Calculated properties

[PET-OMat-S (machine-learned potential)] ordered AlAs0.25Sb0.75 (P3m1, No. 156): elastic stiffness constant C44 = 24.86 GPa, Poisson's ratio from the Hill-averaged bulk and shear moduli = 0.260, calculated Vickers hardness (empirical relation) = 4.436 GPa, polycrystalline P-wave velocity = 4.763 km s⁻¹, shear sound speed (polycrystalline) = 2.713 km s⁻¹, Debye temperature from elastic wave velocities = 293.9 K